Q: What does hybrid DFT (HSE06) give for a neutral Zr-site vacancy (next to 6 N) in Zr7C2N5 [P-1, no. 2] (28-atom cell)?
A: The electronic DOS in a window of about ±0.4 eV centered on the Fermi energy is 0.186 states/eV per atom.

Task: estimate the PET-MAD-S 1.6 (machine-learned potential) result for PdCuGa [I4mm, no. 107].
Answer: cell volume per atom 13.5 Å³ per atom

Task: estimate the HSE06+D3 result for Hf3S5Te [R3, no. 146].
Answer: electron effective mass 0.56 m0

Task: estimate the hybrid DFT (HSE06) result for B substituting for Si (site 4 of 5) in Ti3Si5C8 [Pm] (1 in 10).
Answer: theoretical largest Eg near the Fermi energy 1.172 eV, theoretical electronic gap between occupied and empty levels 1.172 eV, total magnetic moment per cell 1 Bohr magnetons and largest on-site spin moment 0.429 Bohr magnetons

Task: estimate the DFT (r2SCAN) result for a neutral Au-site vacancy (site 1 of 4) in MgAu8Ga2 [P-1, no. 2] (33-atom cell).
Answer: electronic DOS in a window of about ±0.4 eV centered on the Fermi energy 0.248 states/eV per atom

Task: estimate the DFT (r2SCAN) result for the (001) face of HfZn2Ga2 [Cmcm, no. 63] (7.7 Å film).
Answer: surface energy γ 1.59 J m⁻²

Task: estimate the rev-vdW-DF2 result for LuSb5TeO12 [P1, no. 1] (remark: doubtful).
Answer: hole effective mass (harmonic mean over directions) 1.625 m0

Q: What does DFT (r2SCAN) give for a neutral N-site vacancy in Th2NAsO [P3m1, no. 156] (30-atom cell)?
A: The total magnetic moment per cell is 1.005 Bohr magnetons and the largest on-site spin moment is 0.070 Bohr magnetons.

Task: estimate the DFT-PBEsol result for PdAgCu4Sn2 [Pm].
Answer: electronic DOS in a window of about ±0.4 eV centered on the Fermi energy 0.309 states/eV per atom

Task: estimate the r2SCAN+rVV10 result for a S-for-O substitution in CaCu3O4 [Cmmm, no. 65] (25% S) (remark: doubtful: the moment doesn't fit the electron count, so bands are partly filled on this k-mesh).
Answer: total magnetic moment per cell 0.866 Bohr magnetons and largest on-site spin moment 0.442 Bohr magnetons

Q: What does MACE-MPA-0 (machine-learned potential) give for TaIr2 [Cmmm]?
A: The min. optical phonon freq. at Γ (imag. as negative) is 76.62 cm-1.

Q: What does hybrid DFT (HSE06) give for an As-for-Bi substitution (site 1 of 4) in Bi3O5 [P-1, no. 2] (1 in 12)?
A: The average bond length at the dopant site (6 nearest neighbors) is 1.849 Å and the ΔV/V (per-atom volumes) is -6.368 %.